Calculated properties

Compound; Space group; System; Method; Remark; Result; experiment
NbHf4N5; #160; -; r2SCAN; -; E_f -1.7 eV per atom; -
manganese orthotitanate; #95; -; HSE06; -; net magnetization 0.0 μB per atom; Mn2TiO4 (inverse spinel, Fd-3m): saturation moment per atom = 0.071 μB (0 K)
TiB12; #225; spin polarization neglected; r2SCAN+rVV10; -; E_f -0.1 eV per atom; -
HgSrAs2O7 (010) surface; #2; -; r2SCAN; -; "semilocal EA 4.89 eV; IE (semilocal DFT) 7.00 eV"; -
PdTi6Ge; #200; -; r2SCAN; the magnetic order is undecided; net magnetization 0.1 μB per atom; -
NbSi; Cmcm; dilute As solute; r2SCAN; -; "dissolution energy of arsenic 0.70 eV; solution energy of As at the solubility limit 1.33 eV; As solute misfit volume ΔV 3.3 Å³"; -
Pd7Mn; #225; -; r2SCAN; -; "volumetric mass density 11.12 g/cm^3; energy above the convex hull of competing phases -1 meV/atom; cohesive energy of the solid 4.18 eV per atom"; -
Zr8Mg (221) surface; #63; -; r2SCAN; -; surface formation energy 1.7 J/m²; -